DFT results

When CdGePbS4 (I-4) (ε_biax = +2.4% in the (001) plane, all other strains zero) is calculated with DFT-PBE, the energy relative to the unstrained cell is 6.176 meV/atom and the mean in-plane stress, positive in tension is 1.353 GPa.

We ran DFT-PBEsol on Li2NbO6Ta (R3) (under uniaxial strain of +2.4% in the [1-100] direction) and found that its energy relative to the unstrained cell is 3.084 meV/atom and its uniaxial stress, positive in tension is 4.243 GPa.

We ran PET-OMAD-S+D3(BJ) (machine-learned potential) on luzonite-type In0.25Ga0.75As (-2.4% biaxial strain parallel to (001)) and found that its energy relative to the unstrained cell is 7.849 meV/atom and its mean in-plane stress, positive in tension is -2.327 GPa.

When NiPdSi2 (Pmn2_1) (under uniaxial strain of -4.5% in the [010] direction) is calculated with DFT-PBE (remark: doubtful), the energy relative to the unstrained cell is 17.04 meV/atom.

When 2H-Ag (-3.6% biaxial strain parallel to (0001)) is calculated with PBE+D3(BJ) (remark: doubtful), the energy relative to the unstrained cell is 33.11 meV/atom.

When GaAlAsSb (P3m1) (-1% biaxial strain in the (0001) plane) is calculated with PET-OMAD-S (machine-learned potential), the energy relative to the unstrained cell is 2.026 meV/atom and the mean in-plane stress, positive in tension is -1.308 GPa.

We ran SevenNet-l3i5 (machine-learned potential) on Co5Ir (Amm2) (ε_biax = +2% in the (100) plane, all other strains zero) and found that its energy relative to the unstrained cell is 12.43 meV/atom and its mean in-plane stress, positive in tension is 8.015 GPa.

We ran GFN1-xTB (tight binding) on willemite-II Si3N4 (I-43d) (-1% biaxial strain in the (001) plane) and found that its energy relative to the unstrained cell is 1.953 meV/atom and its mean in-plane stress, positive in tension is -3.001 GPa.

We ran Stillinger-Weber (force field) on a sheet of Mo2SSe3 (+0.75% biaxial strain in its plane) and found that its energy relative to the unstrained cell is 1.400 meV/atom and its mean in-plane stress, positive in tension is 0.952 N/m.

When Mo3S3Se5W (P3m1) (sheared by +4.5% between the [0001] and [1-100] axes) is calculated with GFN1-xTB (tight binding) (remark: doubtful: it relaxed to a cell whose proportions differ from the given one's by over 8%), the energy relative to the unstrained cell is 0.842 meV/atom and the shear stress is 0.220 GPa.

When As2MgSn (R3m) (under uniaxial strain of +0.75% in the [11-20] direction) is calculated with PET-MAD-S 1.6 (machine-learned potential), the energy relative to the unstrained cell is 0.290 meV/atom and the uniaxial stress, positive in tension is 0.437 GPa.

When GaIn2P3 (Imm2) (under uniaxial strain of -0.8% in the [010] direction) is calculated with PET-OMAD-S (machine-learned potential), the energy relative to the unstrained cell is 0.431 meV/atom and the uniaxial stress, positive in tension is -0.737 GPa.

We ran GFN1-xTB (tight binding) on an isolated sheet of ordered W0.5Mo0.5S2 (in-plane strain: -2%, biaxial) and found that its energy relative to the unstrained cell is 9.597 meV/atom and its mean in-plane stress, positive in tension is -2.648 N/m.

We ran LDA (VWN) on δ′-NTi2 (+3% biaxial strain parallel to (001)) (remark: doubtful: it includes the strain energy of another functional's geometry) and found that its energy relative to the unstrained cell is 47.48 meV/atom.

We ran PET-OMAD-S (machine-learned potential) on N3NaSi2 (Cmc2_1) (under uniaxial strain of -1.6% in the [010] direction) and found that its energy relative to the unstrained cell is 2.307 meV/atom and its uniaxial stress, positive in tension is -4.358 GPa.

We ran DFT-PBEsol on PbSSeSn (R3m) (-0.8% biaxial strain parallel to (0001)) and found that its energy relative to the unstrained cell is 0.911 meV/atom and its mean in-plane stress, positive in tension is -0.647 GPa.

We ran DFT (LDA) on 1T-HfS2 (under uniaxial strain of +2% in the [11-20] direction, other dimensions fixed) and found that its energy relative to the unstrained cell is 3.188 meV/atom and its uniaxial stress, positive in tension is 2.902 GPa.

We ran PET-OMat-S (machine-learned potential) on AlAs3Ga5P3 (Cm) (under uniaxial strain of -2% in the [100] direction) and found that its energy relative to the unstrained cell is 2.284 meV/atom and its uniaxial stress, positive in tension is -1.609 GPa.

We ran PET-OMat-S (machine-learned potential) on a sheet of Sb2S3 (+1% biaxial strain in its plane) and found that its energy relative to the unstrained cell is 1.334 meV/atom and its mean in-plane stress, positive in tension is 0.785 N/m.

When Fe2MnNi5Pt4 (Pmm2) (+2% biaxial strain parallel to (100)) is calculated with SevenNet-l3i5 (machine-learned potential), the energy relative to the unstrained cell is 5.084 meV/atom and the mean in-plane stress, positive in tension is 3.099 GPa.

We ran GFN1-xTB (tight binding) on In3GaN4 (P-43m) (+1.5% biaxial strain in the (001) plane, other dimensions held) and found that its energy relative to the unstrained cell is 3.942 meV/atom and its mean in-plane stress, positive in tension is 2.537 GPa.

We ran DFT-PBE on KLaTi2O6 (Amm2) (-2% uniaxial strain along [001]) and found that its energy relative to the unstrained cell is 2.895 meV/atom and its uniaxial stress, positive in tension is -3.629 GPa.

We ran PET-OMat-S (machine-learned potential) on AgCo3 (Pmmm) (+3% biaxial strain parallel to (001)) and found that its energy relative to the unstrained cell is 16.17 meV/atom and its mean in-plane stress, positive in tension is 6.823 GPa.

When ordered Hg0.375Zn0.625S (P3m1) (+1% biaxial strain parallel to (0001)) is calculated with MACE-MPA-0 (machine-learned potential), the energy relative to the unstrained cell is 1.536 meV/atom and the mean in-plane stress, positive in tension is 1.071 GPa.